First-principles data

BeZnCd4S6 (Cm, monoclinic) | MS0 | theoretical direct gap E_g,dir: 2.231 eV
Ga2S2BrI (Pmm2, orthorhombic) | rVV10 | ΔE_f: -0.71 eV per atom
B3AlP3As (Amm2, orthorhombic), at a pressure of 1.5 GPa | AM05 | volume: 14.1 A^3/atom
MgCdHg2Te4 (P-42m, tetragonal) | PBEsol | frequency of the lowest Γ-point optical mode (negative values denote imaginary frequencies): 16.64 1/cm | mean κ_lat (T = 300 K): 1.335 W/m-K | κ_L (⊥ c, 300 K): 1.417 W/m-K | κ_l,avg (300 K, no isotope scattering): 1.339 W/m-K
CaGe2Te3 (Immm, orthorhombic) | PBEsol | theoretical direct gap E_g,dir: 0.867 eV
Sr2EuAl (P4mm, tetragonal) | HISS (remark: without LO-TO splitting) | highest phonon wavenumber at q = 0 (without LO–TO splitting): 179 1/cm
Ba2Al2O5 (C2/m) | EV93 | theoretical band gap: 4.12 eV
Na2NiPd2Se4 (Fmmm, orthorhombic) | r2SCAN | ΔE_f: -0.65 eV per atom